Calculated properties

Si8P7N (Cm) was studied in MS-B86bl, where its reciprocal of the direction-averaged inverse hole effective mass equals 0.433 m_0 and its median energy of optical excitations equals 4.267 eV.

Ba3 Li1 Nb2 O9 (P$\bar{3}$m1) was studied in optB86b-vdW, where its N(E) within ~0.4 eV of E$_{F}$ equals 0.676 states/eV per atom.

Within HLE16, vanadium replacing Cd in cadmium cyanamide (R$\bar{3}$m) (25% V) is found to have a total spin moment per cell of 3 μB and a maximum spin magnetic moment on a single atom of 2.900 μB.

Ag3CuI4 (I-42m) was studied in r2SCAN meta-GGA, where its a equals 6.437 angstrom and its lattice parameter c equals 12.82 angstrom.

manganese metal (Cmcm) was studied in HSE06 hybrid DFT, where its N(E) within ~0.4 eV of E$_{F}$ equals 0.827 states/eV per atom.

Cu2 Ni3 (R$\bar{3}$m) was studied in r2SCAN meta-GGA, where its N(E) within ~0.2 eV of E$_{F}$ equals 0.794 states/eV per atom, its spin polarisation of the electronic states near the Fermi level equals -61.09 % and its maximum spin magnetic moment on a single atom equals 0.783 μB.

Within r2SCAN+rVV10, neutral v$_{\mathrm{Fe}}$ in Fe1 Ga5 Zr1 (P4/mmm) (28-atom cell) is found to have a N(E) within ~0.4 eV of E$_{F}$ of 0.374 states/eV per atom.

Within r2SCAN+D3(BJ), neutral Cu$_{\mathrm{i}}$ in Br2 I2 Zr1 (P$\bar{1}$) (30-atom cell, from the pure elements) is found to have a formation energy of 1.5 eV.